Relaxed structures from a DFT study of an adlayer of CHC on Al/Cu-terminated θ-CuAl2(101)

They can include metastable forms and reference structures, such as a clean host or a free molecule. Learned potentials proposed many of the starting structures, and made any amorphous part.

A slab (Al48C2Cu24H), relaxed in rev-vdW-DF2 with the first 30 atoms held:
75
Lattice="12.0884 0 0 -3.0221 11.6434 0 0 0 25" pbc="T T F"
Al 3.979 2.763 6
Al 10.023 2.763 6
Al 0.957 6.644 6
Al 7.001 6.644 6
Al -2.065 10.525 6
Al 3.979 10.525 6
Cu 0 1.254 6.348
Cu 6.044 1.254 6.348
Cu 3.022 5.135 6.348
Cu 9.066 5.135 6.348
Cu 0 9.016 6.348
Cu 6.044 9.016 6.348
Al 0.957 3.626 6.696
Al 7.001 3.626 6.696
Al 3.979 7.507 6.696
Al 10.023 7.507 6.696
Al 0.957 11.388 6.696
Al 7.001 11.388 6.696
Al 2.065 1.235 7.896
Al 8.11 1.235 7.896
Al -0.957 5.116 7.896
Al 5.088 5.116 7.896
Al 2.065 8.997 7.896
Al 8.11 8.997 7.896
Cu 3.022 3.607 8.244
Cu 9.066 3.607 8.244
Cu 0 7.488 8.244
Cu 6.044 7.488 8.244
Cu 3.022 11.369 8.244
Cu 9.066 11.369 8.244
Al 5.079 2.096 8.58
Al 11.078 2.076 8.599
Al 2.035 5.957 8.573
Al 8.11 5.99 8.572
Al -0.973 9.843 8.595
Al 5.064 9.828 8.575
Al 7.011 3.606 9.741
Al 3.989 7.435 9.72
Al 0.957 11.325 9.729
Al 7.012 11.312 9.748
Al 0.968 3.554 9.758
Al 10.042 7.453 9.773
Cu 3.025 2.044 10.137
Cu -0.014 5.914 10.142
Cu 6.047 5.936 10.127
Cu 3.002 9.777 10.132
Cu 8.983 2.036 10.211
Cu 9.064 9.819 10.168
Al 3.968 4.48 10.442
Al 6.999 0.433 10.486
Al 0.984 0.49 10.52
Al 10.027 4.382 10.498
Al 0.972 8.214 10.489
Al 7.053 8.234 10.483
Al 11.088 2 11.631
Al 5.052 9.663 11.628
Al 2.011 5.866 11.656
Al 8.079 5.878 11.667
Al -0.994 9.769 11.682
Al 4.837 2.266 11.796
Cu 9.129 0.367 12.021
Cu 0.019 4.304 12.027
Cu 6.074 4.386 12.028
Cu 3.045 8.152 12.01
Cu 9.111 8.176 12.04
Cu 3.096 0.449 12.057
C 6.31 0.953 12.334
Al 4.718 6.438 12.336
Al 1.682 10.188 12.288
Al 1.642 2.509 12.353
Al 7.598 2.496 12.382
Al -1.353 6.381 12.352
Al 7.687 10.2 12.376
C 5.208 0.386 13.028
H 5.096 0.561 14.108

A slab (Al48C2Cu24H), relaxed in rev-vdW-DF2 with the first 30 atoms held:
75
Lattice="12.0884 0 0 -3.0221 11.6434 0 0 0 25" pbc="T T F"
Al 3.979 2.763 6
Al 10.023 2.763 6
Al 0.957 6.644 6
Al 7.001 6.644 6
Al -2.065 10.525 6
Al 3.979 10.525 6
Cu 0 1.254 6.348
Cu 6.044 1.254 6.348
Cu 3.022 5.135 6.348
Cu 9.066 5.135 6.348
Cu 0 9.016 6.348
Cu 6.044 9.016 6.348
Al 0.957 3.626 6.696
Al 7.001 3.626 6.696
Al 3.979 7.507 6.696
Al 10.023 7.507 6.696
Al 0.957 11.388 6.696
Al 7.001 11.388 6.696
Al 2.065 1.235 7.896
Al 8.11 1.235 7.896
Al -0.957 5.116 7.896
Al 5.088 5.116 7.896
Al 2.065 8.997 7.896
Al 8.11 8.997 7.896
Cu 3.022 3.607 8.244
Cu 9.066 3.607 8.244
Cu 0 7.488 8.244
Cu 6.044 7.488 8.244
Cu 3.022 11.369 8.244
Cu 9.066 11.369 8.244
Al 5.054 2.083 8.593
Al 11.108 2.081 8.588
Al 2.075 5.977 8.592
Al 8.077 5.967 8.587
Al -0.962 9.837 8.57
Al 5.077 9.841 8.618
Al 0.932 3.568 9.748
Al 10.024 7.445 9.734
Al 7.01 3.567 9.764
Al 3.994 7.462 9.765
Al 0.952 11.342 9.774
Al 7.014 11.315 9.801
Cu 0 5.931 10.125
Cu 6.029 5.931 10.144
Cu 9.062 9.791 10.117
Cu 9.071 2.048 10.153
Cu 2.987 2.058 10.171
Cu 3.006 9.825 10.174
Al 0.993 0.5 10.418
Al 7.032 0.478 10.528
Al 3.988 4.395 10.51
Al 10.005 4.44 10.484
Al 1.056 8.204 10.464
Al 6.992 8.307 10.535
Al 5.057 2.005 11.624
Al -0.956 9.607 11.588
Al 2.028 5.87 11.702
Al 8.051 5.927 11.663
Al 5.107 9.776 11.702
Al 11.047 2.099 11.844
Cu 6.086 4.311 12.03
Cu -0.032 4.376 12.009
Cu 9.065 8.25 12.037
Cu 3.019 0.4 12.082
Cu 9.117 0.425 12.051
Cu 3.073 8.185 12.05
Al 1.906 2.923 12.324
Al 4.747 6.433 12.344
Al -1.365 6.463 12.338
Al 1.64 10.248 12.349
Al 7.709 2.499 12.373
Al 8.199 10.716 12.367
C 0.451 0.603 12.457
C 1.421 1.214 13.273
H 1.51 0.966 14.339

A slab (Al48C2Cu24H), relaxed in rev-vdW-DF2 with the first 30 atoms held:
75
Lattice="12.0884 0 0 -3.0221 11.6434 0 0 0 25" pbc="T T F"
Al 3.979 2.763 6
Al 10.023 2.763 6
Al 0.957 6.644 6
Al 7.001 6.644 6
Al -2.065 10.525 6
Al 3.979 10.525 6
Cu 0 1.254 6.348
Cu 6.044 1.254 6.348
Cu 3.022 5.135 6.348
Cu 9.066 5.135 6.348
Cu 0 9.016 6.348
Cu 6.044 9.016 6.348
Al 0.957 3.626 6.696
Al 7.001 3.626 6.696
Al 3.979 7.507 6.696
Al 10.023 7.507 6.696
Al 0.957 11.388 6.696
Al 7.001 11.388 6.696
Al 2.065 1.235 7.896
Al 8.11 1.235 7.896
Al -0.957 5.116 7.896
Al 5.088 5.116 7.896
Al 2.065 8.997 7.896
Al 8.11 8.997 7.896
Cu 3.022 3.607 8.244
Cu 9.066 3.607 8.244
Cu 0 7.488 8.244
Cu 6.044 7.488 8.244
Cu 3.022 11.369 8.244
Cu 9.066 11.369 8.244
Al 5.043 2.073 8.582
Al 11.124 2.076 8.609
Al 2.063 5.976 8.593
Al 8.089 5.96 8.591
Al 5.075 9.836 8.591
Al -0.947 9.862 8.594
Al 0.952 3.608 9.7
Al 7.006 3.558 9.744
Al 10.029 7.456 9.742
Al 4.004 7.439 9.763
Al 0.972 11.338 9.834
Al 7.012 11.319 9.761
Cu 9.061 2.041 10.145
Cu -0.018 5.934 10.124
Cu 6.028 5.915 10.141
Cu 3.018 9.787 10.138
Cu 9.057 9.812 10.144
Cu 2.985 2.04 10.207
Al 0.991 0.494 10.518
Al 7.048 0.457 10.504
Al 3.964 4.367 10.523
Al 10.002 4.403 10.488
Al 1.01 8.216 10.474
Al 7.001 8.26 10.505
Al 5.124 2.022 11.52
Al -0.969 9.702 11.581
Al 11.094 2.023 11.662
Al 1.981 5.836 11.71
Al 8.053 5.893 11.661
Al 5.04 9.745 11.662
Cu 9.103 0.426 12.036
Cu 6.086 4.304 12.029
Cu -0.076 4.369 12.006
Cu 3.069 8.129 12.032
Cu 9.076 8.2 12.026
Cu 3.125 0.367 12.174
Al 7.742 2.529 12.343
Al 1.652 2.766 12.259
Al -1.369 6.444 12.341
Al 1.691 10.146 12.347
Al 7.701 10.271 12.35
Al 4.689 6.356 12.354
C 2.353 1.684 13.709
C 2.885 0.761 14.351
H 3.244 0.114 15.13

A slab (Al48C8Cu24H4), relaxed in rev-vdW-DF2 with the first 30 atoms held:
84
Lattice="12.0884 0 0 -3.0221 11.6434 0 0 0 25" pbc="T T F"
Al 3.979 2.763 6
Al 10.023 2.763 6
Al 0.957 6.644 6
Al 7.001 6.644 6
Al -2.065 10.525 6
Al 3.979 10.525 6
Cu 0 1.254 6.348
Cu 6.044 1.254 6.348
Cu 3.022 5.135 6.348
Cu 9.066 5.135 6.348
Cu 0 9.016 6.348
Cu 6.044 9.016 6.348
Al 0.957 3.626 6.696
Al 7.001 3.626 6.696
Al 3.979 7.507 6.696
Al 10.023 7.507 6.696
Al 0.957 11.388 6.696
Al 7.001 11.388 6.696
Al 2.065 1.235 7.896
Al 8.11 1.235 7.896
Al -0.957 5.116 7.896
Al 5.088 5.116 7.896
Al 2.065 8.997 7.896
Al 8.11 8.997 7.896
Cu 3.022 3.607 8.244
Cu 9.066 3.607 8.244
Cu 0 7.488 8.244
Cu 6.044 7.488 8.244
Cu 3.022 11.369 8.244
Cu 9.066 11.369 8.244
Al 5.105 2.116 8.609
Al 11.098 2.074 8.565
Al 2.026 5.924 8.578
Al 8.139 5.978 8.596
Al 5.069 9.831 8.583
Al -0.977 9.855 8.621
Al 3.926 7.43 9.736
Al 0.922 3.565 9.752
Al 0.995 11.318 9.848
Al 6.973 11.345 9.762
Al 7.025 3.56 9.865
Al 10.034 7.458 9.894
Cu 3.031 2.079 10.125
Cu -0.031 5.912 10.137
Cu 6.086 5.933 10.114
Cu 9.056 2.046 10.174
Cu 3.054 9.8 10.181
Cu 9.023 9.844 10.181
Al 7.039 8.277 10.312
Al 1.007 8.271 10.408
Al 1.032 0.508 10.466
Al 7.051 0.523 10.458
Al 4.067 4.401 10.478
Al 9.983 4.46 10.478
Al 11.135 1.948 11.564
Al 2.091 5.755 11.598
Al 5.059 2.153 11.924
Al 4.916 9.686 11.902
Al -0.871 9.894 11.862
Cu 3.068 0.547 12.024
Cu 9.096 0.423 12.113
Cu -0.003 4.335 12.093
Cu 6.041 4.458 12.057
Al 7.97 6.081 12.146
Cu 2.905 8.144 12.111
Cu 9.305 8.337 12.126
C 6.335 8.321 12.243
Al 4.956 6.754 12.331
Al 1.655 2.551 12.371
Al -0.74 6.892 12.429
Al 7.597 10.14 12.401
C 6.511 0.681 12.496
Al 8.187 3.072 12.463
C 9.481 4.612 12.512
C 0.586 8.395 12.468
Al 2.143 10.849 12.47
C 7.543 8.025 13.06
C 7.501 1.352 13.274
C 10.49 5.272 13.275
C 1.475 9.148 13.293
H 7.428 7.95 14.153
H 7.586 1.097 14.341
H 10.585 5.024 14.343
H 1.521 8.915 14.367

A slab (Al48C8Cu24H4), relaxed in rev-vdW-DF2 with the first 30 atoms held:
84
Lattice="12.0884 0 0 -3.0221 11.6434 0 0 0 25" pbc="T T F"
Al 3.979 2.763 6
Al 10.023 2.763 6
Al 0.957 6.644 6
Al 7.001 6.644 6
Al -2.065 10.525 6
Al 3.979 10.525 6
Cu 0 1.254 6.348
Cu 6.044 1.254 6.348
Cu 3.022 5.135 6.348
Cu 9.066 5.135 6.348
Cu 0 9.016 6.348
Cu 6.044 9.016 6.348
Al 0.957 3.626 6.696
Al 7.001 3.626 6.696
Al 3.979 7.507 6.696
Al 10.023 7.507 6.696
Al 0.957 11.388 6.696
Al 7.001 11.388 6.696
Al 2.065 1.235 7.896
Al 8.11 1.235 7.896
Al -0.957 5.116 7.896
Al 5.088 5.116 7.896
Al 2.065 8.997 7.896
Al 8.11 8.997 7.896
Cu 3.022 3.607 8.244
Cu 9.066 3.607 8.244
Cu 0 7.488 8.244
Cu 6.044 7.488 8.244
Cu 3.022 11.369 8.244
Cu 9.066 11.369 8.244
Al 8.101 6.005 8.542
Al -0.966 9.856 8.542
Al 5.05 2.097 8.58
Al 11.067 2.075 8.562
Al 2.014 5.979 8.568
Al 5.025 9.827 8.59
Al 0.943 3.585 9.692
Al 6.994 3.587 9.732
Al 4.006 7.441 9.735
Al 10.031 7.468 9.728
Al 0.965 11.332 9.725
Al 6.986 11.306 9.695
Cu 6.077 5.954 10.137
Cu 9.05 9.814 10.131
Cu 8.966 2.034 10.176
Cu 2.957 2.084 10.184
Cu -0.086 5.911 10.17
Cu 2.96 9.778 10.196
Al 0.941 0.555 10.44
Al 3.993 4.493 10.416
Al 7.013 8.337 10.402
Al 6.996 0.418 10.543
Al 9.898 4.472 10.469
Al 0.987 8.168 10.507
Al 10.932 2.198 11.626
Al -1.056 9.957 11.559
Al 2.022 5.815 11.682
Al 5.053 9.71 11.704
Al 4.872 2.308 11.768
Al 7.841 6.22 11.882
Cu 9.222 0.397 12.005
Cu 3.174 0.506 12.016
Cu 0.084 4.312 11.983
Cu 3.116 8.118 12.018
Cu 9.192 8.288 12.044
Cu 6.112 4.424 12.054
C 0.28 0.944 12.34
C 6.311 1.024 12.379
Al 1.586 2.483 12.446
Al 7.7 2.468 12.366
C 9.323 4.926 12.386
Al -1.333 6.337 12.402
Al 4.677 6.354 12.422
C 0.321 8.761 12.374
Al 7.699 10.138 12.409
Al 1.727 10.201 12.395
C 11.243 0.406 13.013
C 5.246 0.385 13.104
C 8.261 4.277 13.099
C -0.757 8.143 13.09
H 11.124 0.608 14.09
H -0.908 8.424 14.143
H 5.109 0.649 14.164
H 8.143 4.495 14.172

A slab (Al48C12Cu24H6), relaxed in rev-vdW-DF2 with the first 30 atoms held:
90
Lattice="12.0884 0 0 -3.0221 11.6434 0 0 0 25" pbc="T T F"
Al 3.979 2.763 6
Al 10.023 2.763 6
Al 0.957 6.644 6
Al 7.001 6.644 6
Al -2.065 10.525 6
Al 3.979 10.525 6
Cu 0 1.254 6.348
Cu 6.044 1.254 6.348
Cu 3.022 5.135 6.348
Cu 9.066 5.135 6.348
Cu 0 9.016 6.348
Cu 6.044 9.016 6.348
Al 0.957 3.626 6.696
Al 7.001 3.626 6.696
Al 3.979 7.507 6.696
Al 10.023 7.507 6.696
Al 0.957 11.388 6.696
Al 7.001 11.388 6.696
Al 2.065 1.235 7.896
Al 8.11 1.235 7.896
Al -0.957 5.116 7.896
Al 5.088 5.116 7.896
Al 2.065 8.997 7.896
Al 8.11 8.997 7.896
Cu 3.022 3.607 8.244
Cu 9.066 3.607 8.244
Cu 0 7.488 8.244
Cu 6.044 7.488 8.244
Cu 3.022 11.369 8.244
Cu 9.066 11.369 8.244
Al 5.047 2.105 8.573
Al 11.091 2.105 8.573
Al 2.025 5.986 8.573
Al 8.069 5.986 8.573
Al -0.997 9.867 8.573
Al 5.047 9.867 8.573
Al 0.934 3.624 9.747
Al 6.978 3.624 9.747
Al 3.956 7.505 9.747
Al 10 7.505 9.747
Al 0.934 11.386 9.747
Al 6.978 11.386 9.747
Cu 2.964 2.077 10.193
Cu 9.008 2.077 10.194
Cu -0.058 5.958 10.194
Cu 5.986 5.958 10.194
Cu 2.964 9.839 10.194
Cu 9.008 9.839 10.193
Al 0.791 0.626 10.392
Al 6.835 0.626 10.392
Al 3.813 4.508 10.392
Al 9.857 4.507 10.392
Al 0.791 8.388 10.392
Al 6.835 8.389 10.392
Cu 2.678 0.422 11.976
Cu 8.721 0.421 11.977
Al 4.788 1.988 11.98
Al 10.832 1.986 11.983
Cu -0.345 4.301 11.977
Cu 5.7 4.303 11.977
Al 1.766 5.868 11.983
Al 7.809 5.869 11.981
Cu 2.678 8.183 11.977
Cu 8.722 8.183 11.976
Al 4.787 9.749 11.983
Al -1.257 9.75 11.979
C 0.563 1.023 12.424
C 6.606 1.025 12.424
Al 1.607 2.752 12.35
Al 7.651 2.752 12.35
C 3.585 4.905 12.424
C 9.628 4.906 12.424
Al -1.415 6.633 12.35
Al 4.629 6.633 12.351
C 0.561 8.788 12.424
C 6.607 8.786 12.424
Al 1.607 10.514 12.35
Al 7.651 10.515 12.351
C 5.613 0.367 13.232
C 11.659 0.365 13.233
C 2.592 4.247 13.232
C 8.635 4.248 13.232
C -0.432 8.13 13.232
C 5.615 8.128 13.233
H 5.615 0.529 14.321
H 11.662 0.526 14.322
H 2.595 4.408 14.322
H 8.638 4.41 14.321
H -0.429 8.292 14.321
H 5.618 8.289 14.322

A slab (Al48C12Cu24H6), relaxed in rev-vdW-DF2 with the first 30 atoms held:
90
Lattice="12.0884 0 0 -3.0221 11.6434 0 0 0 25" pbc="T T F"
Al 3.979 2.763 6
Al 10.023 2.763 6
Al 0.957 6.644 6
Al 7.001 6.644 6
Al -2.065 10.525 6
Al 3.979 10.525 6
Cu 0 1.254 6.348
Cu 6.044 1.254 6.348
Cu 3.022 5.135 6.348
Cu 9.066 5.135 6.348
Cu 0 9.016 6.348
Cu 6.044 9.016 6.348
Al 0.957 3.626 6.696
Al 7.001 3.626 6.696
Al 3.979 7.507 6.696
Al 10.023 7.507 6.696
Al 0.957 11.388 6.696
Al 7.001 11.388 6.696
Al 2.065 1.235 7.896
Al 8.11 1.235 7.896
Al -0.957 5.116 7.896
Al 5.088 5.116 7.896
Al 2.065 8.997 7.896
Al 8.11 8.997 7.896
Cu 3.022 3.607 8.244
Cu 9.066 3.607 8.244
Cu 0 7.488 8.244
Cu 6.044 7.488 8.244
Cu 3.022 11.369 8.244
Cu 9.066 11.369 8.244
Al 5.044 2.076 8.56
Al 11.079 2.109 8.579
Al 2.019 5.967 8.582
Al 8.096 5.983 8.591
Al 5.014 9.825 8.562
Al -0.939 9.883 8.556
Al 7.031 3.548 9.673
Al 4.006 7.451 9.724
Al 10.03 7.488 9.73
Al 6.955 11.321 9.668
Al 0.982 3.58 9.78
Al 0.933 11.375 9.799
Cu 6.035 5.956 10.142
Cu 2.896 9.774 10.121
Cu 9.141 9.853 10.103
Cu 9.059 1.988 10.24
Cu 2.981 2.058 10.21
Cu -0.085 5.885 10.228
Al 0.763 0.739 10.306
Al 7.008 8.44 10.334
Al 6.997 0.416 10.366
Al 3.996 4.427 10.502
Al 9.839 4.441 10.55
Al 0.841 8.295 10.527
Al 5.126 2.121 11.585
Cu 6.177 4.328 11.928
Al 1.828 5.934 11.889
Cu 3.075 8.16 11.901
Al -1.21 10.364 11.948
Cu -0.098 4.165 11.992
Al 7.602 6.387 12.023
Al 10.84 1.927 12.076
Cu 9.252 8.439 12.112
Cu 8.691 0.161 12.171
Al 7.788 10.555 12.213
C 0.153 0.428 12.265
Cu 3.353 0.632 12.264
C 6.573 0.887 12.293
Al 7.815 2.518 12.351
C 9.177 5.12 12.383
Al -1.381 6.413 12.404
Al 4.824 6.526 12.423
C 7.17 8.476 12.373
C 0.225 8.917 12.356
Al 1.781 10.186 12.418
Al 1.778 2.586 12.497
C 3.553 4.963 12.489
Al 5.158 9.379 12.613
C 5.392 0.381 13.043
C 1.443 0.559 13.07
C 8.158 4.377 13.098
C -0.893 8.337 13.071
C 2.681 4.209 13.289
C 6.285 7.677 13.307
H 5.374 0.621 14.118
H 1.338 0.395 14.156
H 7.998 4.595 14.167
H -0.975 8.551 14.151
H 2.651 4.391 14.377
H 6.547 7.66 14.376

A slab (Al48C12Cu24H6), relaxed in rev-vdW-DF2 with the first 30 atoms held:
90
Lattice="12.0884 0 0 -3.0221 11.6434 0 0 0 25" pbc="T T F"
Al 3.979 2.763 6
Al 10.023 2.763 6
Al 0.957 6.644 6
Al 7.001 6.644 6
Al -2.065 10.525 6
Al 3.979 10.525 6
Cu 0 1.254 6.348
Cu 6.044 1.254 6.348
Cu 3.022 5.135 6.348
Cu 9.066 5.135 6.348
Cu 0 9.016 6.348
Cu 6.044 9.016 6.348
Al 0.957 3.626 6.696
Al 7.001 3.626 6.696
Al 3.979 7.507 6.696
Al 10.023 7.507 6.696
Al 0.957 11.388 6.696
Al 7.001 11.388 6.696
Al 2.065 1.235 7.896
Al 8.11 1.235 7.896
Al -0.957 5.116 7.896
Al 5.088 5.116 7.896
Al 2.065 8.997 7.896
Al 8.11 8.997 7.896
Cu 3.022 3.607 8.244
Cu 9.066 3.607 8.244
Cu 0 7.488 8.244
Cu 6.044 7.488 8.244
Cu 3.022 11.369 8.244
Cu 9.066 11.369 8.244
Al 5.074 2.078 8.604
Al 11.113 2.069 8.588
Al 2.047 5.95 8.588
Al 8.096 5.959 8.604
Al -0.97 9.84 8.603
Al 5.069 9.831 8.588
Al 0.901 3.55 9.845
Al 3.923 7.43 9.845
Al 6.945 11.312 9.845
Al 6.978 3.579 9.874
Al 10 7.46 9.874
Al 0.934 11.341 9.874
Cu 2.977 2.068 10.144
Cu 9.018 2.077 10.125
Cu 6 5.949 10.144
Cu -0.048 5.958 10.125
Cu 2.974 9.839 10.125
Cu 9.022 9.831 10.145
Al 7.004 0.56 10.406
Al 10.026 4.442 10.406
Al 0.96 8.323 10.406
Al 1.008 0.484 10.473
Al 4.031 4.365 10.473
Al 7.052 8.246 10.473
Al 11.045 2.046 11.663
Al 1.98 5.927 11.664
Al 5.001 9.808 11.664
Al 5.095 2.051 11.845
Al 8.118 5.933 11.847
Al -0.949 9.814 11.845
Cu 8.981 0.496 12.023
Cu -0.084 4.378 12.024
Cu 2.938 8.259 12.024
Cu 3.048 0.517 12.093
Cu 6.071 4.398 12.093
Cu 9.092 8.279 12.094
Al 2.042 3.003 12.446
Al 5.064 6.884 12.446
Al 8.085 10.765 12.446
C 6.598 0.594 12.508
C 0.268 0.683 12.486
Al 8.198 3.048 12.478
C 9.621 4.474 12.509
C 3.292 4.563 12.487
Al -0.869 6.929 12.477
C 0.552 8.356 12.508
C 6.313 8.445 12.486
Al 2.153 10.81 12.477
C 1.35 1.252 13.228
C 4.373 5.134 13.228
C 7.394 9.015 13.228
C 7.514 1.338 13.305
C 10.536 5.219 13.306
C 1.468 9.1 13.305
H 1.472 0.957 14.28
H 4.495 4.84 14.281
H 7.515 8.721 14.281
H 7.592 1.099 14.375
H 10.615 4.981 14.376
H 1.547 8.862 14.375

A slab (Al48C12Cu24H6), relaxed in rev-vdW-DF2 with the first 30 atoms held:
90
Lattice="12.0884 0 0 -3.0221 11.6434 0 0 0 25" pbc="T T F"
Al 3.979 2.763 6
Al 10.023 2.763 6
Al 0.957 6.644 6
Al 7.001 6.644 6
Al -2.065 10.525 6
Al 3.979 10.525 6
Cu 0 1.254 6.348
Cu 6.044 1.254 6.348
Cu 3.022 5.135 6.348
Cu 9.066 5.135 6.348
Cu 0 9.016 6.348
Cu 6.044 9.016 6.348
Al 0.957 3.626 6.696
Al 7.001 3.626 6.696
Al 3.979 7.507 6.696
Al 10.023 7.507 6.696
Al 0.957 11.388 6.696
Al 7.001 11.388 6.696
Al 2.065 1.235 7.896
Al 8.11 1.235 7.896
Al -0.957 5.116 7.896
Al 5.088 5.116 7.896
Al 2.065 8.997 7.896
Al 8.11 8.997 7.896
Cu 3.022 3.607 8.244
Cu 9.066 3.607 8.244
Cu 0 7.488 8.244
Cu 6.044 7.488 8.244
Cu 3.022 11.369 8.244
Cu 9.066 11.369 8.244
Al 5.067 2.092 8.601
Al 11.135 2.08 8.58
Al 2.083 5.973 8.606
Al 8.091 5.953 8.607
Al 5.072 9.822 8.572
Al -0.947 9.851 8.601
Al 7.064 3.544 9.823
Al 0.91 3.596 9.772
Al 6.954 11.282 9.793
Al 3.983 7.442 9.859
Al 10.014 7.421 9.897
Al 0.956 11.322 9.875
Cu 9.111 2.011 10.095
Cu 2.938 2.053 10.133
Cu -0.018 5.944 10.126
Cu 5.981 5.935 10.092
Cu 3.038 9.807 10.156
Cu 9.089 9.836 10.157
Al 7.01 0.564 10.383
Al 9.994 4.455 10.418
Al 7.176 8.13 10.432
Al 1.065 8.256 10.432
Al 0.847 0.595 10.469
Al 4.004 4.382 10.491
Al 5.03 2.056 11.684
Al 2.133 5.823 11.652
Al 5.124 9.749 11.653
Al -0.883 9.872 11.787
Cu 6.052 4.312 11.876
Cu 8.897 0.479 12.008
Al 10.796 2.182 11.993
Cu 3.034 0.499 12.085
Cu 0.061 4.437 12.095
Cu 3.068 8.178 12.12
Cu 9.209 8.35 12.122
C 6.504 0.732 12.445
C 0.131 0.823 12.436
Al 1.805 2.767 12.351
C 6.526 8.399 12.366
Al 2.211 10.82 12.42
Al 8.024 10.815 12.381
C 10.005 4.131 12.475
Al -0.722 6.897 12.458
C 0.542 8.427 12.476
Al 5.248 6.888 12.593
Al 8.775 6.017 12.709
Al 8.149 3.215 12.827
C 1.373 0.922 13.18
C 7.533 9.027 13.191
C 7.486 1.369 13.281
C 10.605 5.203 13.348
C 1.491 9.145 13.265
C 7.262 4.964 13.453
C 5.945 5.353 13.705
H 1.389 0.698 14.255
H 7.562 1.002 14.316
H 7.526 8.818 14.271
H 1.554 8.917 14.339
H 5.311 4.732 14.359
H 10.74 4.971 14.414

A slab (Al48C16Cu24H8), relaxed in rev-vdW-DF2 with the first 30 atoms held:
96
Lattice="12.0884 0 0 -3.0221 11.6434 0 0 0 25" pbc="T T F"
Al 3.979 2.763 6
Al 10.023 2.763 6
Al 0.957 6.644 6
Al 7.001 6.644 6
Al -2.065 10.525 6
Al 3.979 10.525 6
Cu 0 1.254 6.348
Cu 6.044 1.254 6.348
Cu 3.022 5.135 6.348
Cu 9.066 5.135 6.348
Cu 0 9.016 6.348
Cu 6.044 9.016 6.348
Al 0.957 3.626 6.696
Al 7.001 3.626 6.696
Al 3.979 7.507 6.696
Al 10.023 7.507 6.696
Al 0.957 11.388 6.696
Al 7.001 11.388 6.696
Al 2.065 1.235 7.896
Al 8.11 1.235 7.896
Al -0.957 5.116 7.896
Al 5.088 5.116 7.896
Al 2.065 8.997 7.896
Al 8.11 8.997 7.896
Cu 3.022 3.607 8.244
Cu 9.066 3.607 8.244
Cu 0 7.488 8.244
Cu 6.044 7.488 8.244
Cu 3.022 11.369 8.244
Cu 9.066 11.369 8.244
Al 8.057 5.942 8.541
Al 5.09 2.079 8.606
Al 11.097 2.063 8.572
Al 2.051 6.011 8.575
Al -0.991 9.839 8.58
Al 5.039 9.823 8.576
Al 0.951 3.579 9.665
Al 9.982 7.457 9.718
Al 7.034 11.264 9.705
Al 7.009 3.564 9.786
Al 0.915 11.28 9.826
Al 3.885 7.447 9.934
Cu 2.994 2.001 10.039
Cu -0.062 6.002 10.098
Cu 9.081 2.073 10.152
Cu 5.929 5.93 10.157
Cu 2.991 9.865 10.174
Cu 9.08 9.803 10.271
Al 0.901 0.563 10.354
Al 3.812 4.531 10.395
Al 7.007 0.623 10.547
Al 10.152 4.362 10.531
Al 0.918 8.319 10.492
Al 7.032 8.304 10.451
Al 7.989 5.857 11.403
Al 5.058 9.832 11.749
Cu 9.198 0.345 11.818
Al 4.672 2.229 11.849
Cu 0.263 4.42 11.799
Cu 2.877 0.539 12
Al 11.371 2.226 12.008
Al -1.17 9.876 11.991
Cu 6.026 4.302 12.104
Cu 9.083 7.977 12.05
Cu 3.013 8.396 12.129
C 9.355 4.787 12.347
C 6.235 1.013 12.41
C 0.931 1.094 12.394
C 3.757 4.136 12.409
Al 5.162 6.838 12.437
C 0.292 8.563 12.441
C 6.387 8.401 12.506
Al 2.06 10.971 12.466
Al 8.526 2.976 12.686
Al 2.581 6.057 12.667
Al -0.55 6.754 12.74
Al 2.044 2.902 12.786
Al 8.264 10.602 12.9
C 9.549 6.109 12.996
C 6.599 2.256 13.072
C 1.379 9.181 13.21
C -1.927 11.476 13.161
C 9.932 1.644 13.284
C 4.393 5.151 13.308
C 7.505 8.789 13.291
C 0.838 5.485 13.451
C 9.983 0.327 13.716
C 0.818 4.116 13.806
H 9.195 6.176 14.04
H 6.303 2.346 14.135
H -1.645 11.604 14.221
H 7.612 8.314 14.281
H 1.426 8.954 14.287
H -0.029 3.735 14.409
H 4.479 4.908 14.378
H 6.263 11.577 14.476
